{"compound": "bare Cu2O(111)", "system": "surface Cu atom (bonded to H and O, and to Si of the adsorbate; 0.6 Å below the adsorbate-free surface's top heavy atom) beside reacted SiH4 (split into SiH3 (on Cu and O) and H (on Cu)), coverage 0.81 per nm²", "method": "PBEsol ΔSCF on r2SCAN+rVV10 geometries", "remark": "its lab check passed, but had no case like this; another termination may be more stable; the surface is metastable, as it has a lower form; includes a rearrangement of the slab; its calibration, in a metal, may not carry over; other products may be lower; less sure for a transition metal in a compound", "Cu 2p3/2 core-level binding energy (CLBE, from the surface's pre-adsorption vacuum level, aligned to one measured peak) [eV]": 938.09}
{"compound": "clean Cu(111) surface", "system": "surface Cu atom (bonded to 9 Cu, and to Cl and Mo of the adsorbate; 0.2 Å above the adsorbate-free surface's top heavy atom; one of 2 alike) beside the adsorbed product of the step MoO2Cl2 → MoOCl2* + O*, coverage 1.14 per nm²", "method": "PBEsol ΔSCF on r2SCAN+rVV10 geometries", "remark": "its lab check passed, but had no case like this; not fully relaxed in its magnetic state; the product may have lower forms", "Cu 2p3/2 core-level binding energy relative to EF (calibrated against one experimental peak) [eV]": 932.60, "binding energy offset of the copper 2p3/2 photoemission peak from the substrate's own peak [eV]": -0.21}